Simulation summary

- tetragonal spinel CdMn2O4: r²SCAN+U computed minimum vertical gap between the valence and conduction bands 1.59 eV
- Ag4TiS4 [I-42m]: r²SCAN computed minimum vertical gap between the valence and conduction bands 1.77 eV